Calculated properties

| Formula | System | Theory | Remark | Thermodynamically stable charge state with EF at the valence band maximum of amorphous InGaZn4O7 [e] | Stable charge state at the CBM of amorphous InGaZn4O7 [e] |
|---|---|---|---|---|---|
| V_O with 2 La replacing 2 adjacent Hf near the a-HfO2/a-InGaZn4O7 interface | in the amorphous HfO2, 0.2 Å away from interface 1 | HISS | one site in one model; shallow levels aren't counted | 2 | 0.00 |